Computed values

Mn6Fe6Co2Ni intermetallic (space group Cm, no. 8) by HISS (remark: doubtful: the cells may be in different spin or electronic states, so their differences needn't come from the stated change) → density of states within about 0.4 eV of the Fermi level 0.589 states/eV per atom
strontium gold rhodium germanide Sr3Au2Rh2Ge4 (space group C2/m, no. 12), Ag-on-Rh substitution, 1/6 substitution by DFT (PBEsol) → substitution energy 1.63 eV